Formula, Symmetry, System, Theory, Result
TiCo2NiSi5, P3m1, "neutral Ni-on-Co antisite (next to 5 Si and 3 Ti), 36-atom cell", DFT (PBEsol), density of states within about 0.4 eV of the Fermi level 0.380 states/eV per atom
CaLa2Zn, P4mm, "(110) surface, 7.7 Å film", HSE06 hybrid DFT, work function 2.82 eV